{"compound": "L12 Co3Ti", "method": "GGA-PBE", "min. optical phonon freq. at Γ (imag. as negative) [cm⁻¹]": 176.3}
{"compound": "MoSi2-type CuHf2", "method": "PET-MAD-S 1.6 (machine-learned potential)", "min. optical phonon freq. at Γ (imag. as negative) [cm⁻¹]": 125.1}
{"compound": "Pt7IrSi8", "space_group": "Pm", "method": "MACE-MPA-0 (machine-learned potential)", "min. optical phonon freq. at Γ (imag. as negative) [cm⁻¹]": 29.84}
{"compound": "NbWC", "space_group": "P4/nmm", "method": "MACE-MPA-0 (machine-learned potential)", "min. optical phonon freq. at Γ (imag. as negative) [cm⁻¹]": 116.8}
{"compound": "HgI2", "system": "two-dimensional (2D) nanosheet", "method": "PET-OMat-S+D3(BJ) (machine-learned potential)", "min. optical phonon freq. at Γ (imag. as negative) [cm⁻¹]": 13.43}
{"compound": "ordered HgSe0.75Te0.25", "space_group": "P3m1", "method": "SevenNet-0 (machine-learned potential)", "min. optical phonon freq. at Γ (imag. as negative) [cm⁻¹]": 15.26}
{"compound": "SrHF", "space_group": "F-43m", "method": "GGA-PBEsol", "min. optical phonon freq. at Γ (imag. as negative) [cm⁻¹]": 221.7, "average high-frequency dielectric constant": 2.827, "polarization-averaged long-wavelength refractive index": 1.681, "birefringence (ne − no)": 0.000}
{"compound": "InBAsSb", "space_group": "Pmm2", "method": "GGA-PBE", "min. optical phonon freq. at Γ (imag. as negative) [cm⁻¹]": 37.14}